First-principles data

When a Ga atom (bonded to 4 O; 3.58 Å from the defect) at interstitial H (charge -1; as H on metal; nearest metals In at 1.8 Å, In at 2.3 Å, Ga at 3.2 Å, Zn at 3.5 Å and Ga at 3.5 Å) in amorphous InGaZnO4 of low density (5.53 g/cm³) is calculated with LAK on r2SCAN geometries (remark: such values missed their lab check; a learned potential made the glass; usually not the lowest form at this charge), the C_Q (e²qQ/h) of ⁷¹Ga is -9.3 MHz.
When a Ga atom (bonded to 4 O at 1.85 to 1.88 Å) in non-crystalline In–Ga–Zn oxide with [In]:[Ga]:[Zn] = 1:3:6 (undefected host, quenched structure no. 3) is calculated with r2SCAN (remark: such values missed their lab check; a learned potential made the glass), the C_Q (e²qQ/h) of ⁷¹Ga is 18.0 MHz and the quadrupolar asymmetry is 0.29.
When a Ga atom (bonded to 4 O at 1.78 to 1.88 Å) in amorphous In-Ga oxide (In:Ga = 3:1) (defect-free, quenched sample 3) is calculated with LAK on r2SCAN geometries (remark: such values missed their lab check; a learned potential made the glass; the sign means little, as η is near 1), the C_Q (e²qQ/h) of ⁷¹Ga is 18.4 MHz.
When a Ga atom (bonded to 5 O; 2.48 Å from the defect) at an O vacancy (charge 0; the missing O was bonded to 2 Ga and 1 Zn; nearest metals Zn at 1.5 Å, Ga at 1.6 Å, Ga at 2.3 Å, Ga at 2.5 Å and Ga at 3.4 Å) in amorphous In-Ga-Zn oxide (In:Ga:Zn = 2:1:1) is calculated with LAK on r2SCAN geometries (remark: such values missed their lab check; a learned potential made the glass), the C_Q (e²qQ/h) of ⁷¹Ga is -10.2 MHz.
When a Ga atom (neighbours O at 1.83, 1.87 and 1.91 Å; H at 1.54 Å; nearest metal Ga at 3.10 Å; 1.54 Å from the defect) at interstitial H (charge -1; as H on metal; nearest metals Ga at 1.5 Å, Ga at 1.9 Å, Ga at 2.9 Å, Ga at 3.2 Å and Ga at 3.3 Å) in amorphous Ga2O3 is calculated with HSE06 on r2SCAN geometries (remark: such values missed their lab check; a learned potential made the glass; usually not the lowest form at this charge), the C_Q (e²qQ/h) of ⁷¹Ga is 26.1 MHz and the quadrupolar asymmetry is 0.49.
We ran HSE06 on r2SCAN geometries on a Ga atom (neighbours O at 1.83, 1.86, 1.86, 1.93 and 2.15 Å; nearest metal Zn at 2.80 Å; 2.6 Å from the defect) at interstitial H (charge +1; as a hydroxyl; nearest metals Ga at 2.6 Å, In at 2.6 Å, In at 2.6 Å, In at 3.0 Å and Zn at 3.2 Å) in non-crystalline In–Ga–Zn oxide with [In]:[Ga]:[Zn] = 3:1:1 (remark: such values missed their lab check; a learned potential made the glass) and found that its C_Q (e²qQ/h) of ⁷¹Ga is -20.3 MHz and its quadrupolar asymmetry is 0.55.
We ran r2SCAN on a Ga atom (bonded to 4 O; 3.02 Å from the defect) at interstitial H (charge +1; as a hydroxyl; nearest metals In at 2.4 Å, Ga at 2.5 Å, In at 2.6 Å, Ga at 3.0 Å and Ga at 3.4 Å) in amorphous In-Ga-O with In:Ga = 1:5 (remark: such values missed their lab check; a learned potential made the glass) and found that its C_Q (e²qQ/h) of ⁷¹Ga is 23.0 MHz and its quadrupolar asymmetry is 0.57.
When a Ga atom (bonded to 4 O at 1.80 to 1.88 Å) in amorphous Ga-Zn-O with Ga:Zn = 2:1 (undefected host, quenched structure no. 1) is calculated with LAK on r2SCAN geometries (remark: such values missed their lab check; a learned potential made the glass), the C_Q (e²qQ/h) of ⁷¹Ga is 15.0 MHz.
When a Ga atom (bonded to 4 O at 1.82 to 1.93 Å) in non-crystalline In–Ga–Zn oxide with [In]:[Ga]:[Zn] = 4:1:1 (undefected host, quenched structure no. 3) is calculated with r2SCAN with semicore states (remark: such values missed their lab check; a learned potential made the glass), the C_Q (e²qQ/h) of ⁷¹Ga is 22.6 MHz.
We ran LAK on r2SCAN geometries on a Ga atom (bonded to 4 O; 3.48 Å from the defect) at an O vacancy (charge +2; the missing O was bonded to 1 In and 2 Ga; nearest metals In at 2.1 Å, Ga at 2.3 Å, Ga at 2.5 Å, Ga at 2.6 Å and Ga at 3.5 Å) in non-crystalline In–Ga–Zn oxide with [In]:[Ga]:[Zn] = 2:3:1 (remark: such values missed their lab check; a learned potential made the glass) and found that its C_Q (e²qQ/h) of ⁷¹Ga is -23.8 MHz.
We ran LAK on r2SCAN geometries on a Ga atom (bonded to 4 O at 1.83 to 1.86 Å) in amorphous In-Ga-Zn oxide (In:Ga:Zn = 2:1:2) (defect-free, quenched sample 2) (remark: such values missed their lab check; a learned potential made the glass; the sign means little, as η is near 1) and found that its C_Q (e²qQ/h) of ⁷¹Ga is 10.2 MHz.
We ran HSE06 on r2SCAN geometries on a Ga atom (bonded to 4 O at 1.84 to 1.91 Å) in amorphous In-Ga-Zn oxide (In:Ga:Zn = 1:1:2) (defect-free, quenched sample 3) (remark: such values missed their lab check; a learned potential made the glass; the sign means little, as η is near 1) and found that its C_Q (e²qQ/h) of ⁷¹Ga is -11.9 MHz.
We ran r2SCAN on a Ga atom (bonded to 5 O at 1.86 to 2.00 Å) in non-crystalline In–Ga–Zn oxide with [In]:[Ga]:[Zn] = 4:2:3 (undefected host, quenched structure no. 4) (remark: such values missed their lab check; a learned potential made the glass) and found that its C_Q (e²qQ/h) of ⁷¹Ga is 7.4 MHz and its quadrupolar asymmetry is 0.63.
We ran r2SCAN on a Ga atom (bonded to 4 O; 3.98 Å from the defect) at an O vacancy holding one H (charge +1; as H on metal; the missing O was bonded to 1 Ga and 3 Zn; nearest metals Ga at 1.7 Å, Zn at 2.1 Å, Zn at 2.1 Å, Zn at 2.3 Å and Ga at 3.0 Å) in non-crystalline In–Ga–Zn oxide with [In]:[Ga]:[Zn] = 1:3:2 (remark: such values missed their lab check; a learned potential made the glass) and found that its C_Q (e²qQ/h) of ⁷¹Ga is 6.7 MHz and its quadrupolar asymmetry is 0.74.
We ran HSE06 on r2SCAN geometries on a Ga atom (with a share of the trapped electrons; neighbours O at 1.90, 1.90, 2.00 and 2.16 Å; nearest metal In at 2.65 Å; 3.3 Å from the defect) at interstitial H (charge -1; as a hydroxyl; nearest metals Ga at 2.5 Å, Ga at 2.5 Å, Ga at 2.5 Å, In at 2.5 Å and Ga at 3.1 Å) in amorphous In-Ga-O with In:Ga = 1:1 (remark: such values missed their lab check; a learned potential made the glass; metals trap two of the electrons, and in HSE06 such forms are almost never as stable as charge +1; includes a lasting rearrangement of the glass) and found that its C_Q (e²qQ/h) of ⁷¹Ga is 11.5 MHz and its quadrupolar asymmetry is 0.33.
We ran HSE06 on r2SCAN geometries on a Ga atom (neighbours O at 1.81, 1.86 and 1.92 Å; H at 1.55 Å; nearest metal Zn at 2.99 Å; 1.55 Å from the defect) at an O vacancy holding one H (charge -1; as H on metal; the missing O was bonded to 3 In and 1 Ga; nearest metals Ga at 2.3 Å, In at 2.3 Å, In at 2.4 Å, In at 2.5 Å and Zn at 3.1 Å) in non-crystalline In–Ga–Zn oxide with [In]:[Ga]:[Zn] = 1:2:1 (remark: such values missed their lab check; a learned potential made the glass; it may ionize in a larger cell; metals trap two of the electrons, and in HSE06 such forms are almost never as stable as charge +1; includes a lasting rearrangement of the glass) and found that its C_Q (e²qQ/h) of ⁷¹Ga is 24.3 MHz and its quadrupolar asymmetry is 0.80.
When a Ga atom (bonded to 4 O at 1.85 to 1.97 Å) (the lower in coupling of 2 such) in amorphous Ga-Zn-O with Ga:Zn = 5:1 (undefected host, quenched structure no. 2) is calculated with r2SCAN with semicore states (remark: such values missed their lab check; a learned potential made the glass), the C_Q (e²qQ/h) of ⁷¹Ga is -25.9 MHz.
When a Ga atom (bonded to 4 O; 3.79 Å from the defect) at interstitial H (charge +1; as a hydroxyl; nearest metals In at 2.6 Å, In at 2.6 Å, In at 2.7 Å, In at 2.8 Å and Zn at 3.5 Å) in non-crystalline In–Ga–Zn oxide with [In]:[Ga]:[Zn] = 5:1:6 is calculated with r2SCAN (remark: such values missed their lab check; a learned potential made the glass; includes a lasting rearrangement of the glass), the C_Q (e²qQ/h) of ⁷¹Ga is 12.6 MHz and the quadrupolar asymmetry is 0.80.
We ran LAK on r2SCAN geometries on a Ga atom (with a share of the trapped electrons; neighbours O at 1.86, 1.89 and 1.90 Å; nearest metal Zn at 2.66 Å; 1.41 Å from the defect) at an O vacancy (charge 0; the missing O was bonded to 2 Ga and 1 Zn; nearest metals Ga at 1.4 Å, Ga at 1.6 Å, Zn at 1.7 Å, Ga at 3.1 Å and Ga at 3.5 Å) in non-crystalline In–Ga–Zn oxide with [In]:[Ga]:[Zn] = 1:1:4 (remark: such values missed their lab check; a learned potential made the glass) and found that its C_Q (e²qQ/h) of ⁷¹Ga is 11.5 MHz and its quadrupolar asymmetry is 0.49.
When a Ga atom (with a share of the trapped electrons; neighbours O at 1.82, 1.92 and 1.96 Å; nearest metal Zn at 2.43 Å; 1.38 Å from the defect) at an O vacancy (charge 0; the missing O was bonded to 2 Ga and 1 Zn; nearest metals Ga at 1.4 Å, Zn at 1.8 Å, Ga at 2.1 Å, Ga at 3.3 Å and Zn at 3.3 Å) in amorphous Ga-Zn-O with Ga:Zn = 1:1 is calculated with LAK on r2SCAN geometries (remark: such values missed their lab check; a learned potential made the glass), the C_Q (e²qQ/h) of ⁷¹Ga is -23.7 MHz and the quadrupolar asymmetry is 0.50.
When a Ga atom (bonded to 4 O at 1.82 to 1.90 Å) in amorphous In-Ga-O with In:Ga = 2:1 (undefected host, quenched structure no. 1) is calculated with HSE06 on r2SCAN geometries (remark: such values missed their lab check; a learned potential made the glass), the C_Q (e²qQ/h) of ⁷¹Ga is 16.6 MHz.
We ran r2SCAN on a Ga atom (bonded to 4 O; to 5 O without the defect; 2.22 Å from the defect) at an O vacancy (charge 0; the missing O was bonded to 2 In and 1 Ga; nearest metals In at 1.7 Å, In at 1.8 Å, Ga at 2.2 Å, In at 3.6 Å and Zn at 3.8 Å) in amorphous In-Ga-Zn oxide (In:Ga:Zn = 10:1:1) (remark: such values missed their lab check; a learned potential made the glass; it may ionize in a larger cell) and found that its C_Q (e²qQ/h) of ⁷¹Ga is 15.7 MHz and its quadrupolar asymmetry is 0.88.
We ran HSE06 on r2SCAN geometries on a Ga atom (bonded to 4 O and 1 H; to 4 O without the defect; 1.91 Å from the defect) at interstitial H (charge -1; as H on metal; nearest metals In at 1.8 Å, Ga at 1.9 Å, Zn at 3.3 Å, In at 3.4 Å and In at 3.4 Å) in non-crystalline In–Ga–Zn oxide with [In]:[Ga]:[Zn] = 2:2:1 (remark: such values missed their lab check; a learned potential made the glass; usually not the lowest form at this charge; includes a lasting rearrangement of the glass) and found that its C_Q (e²qQ/h) of ⁷¹Ga is 21.0 MHz.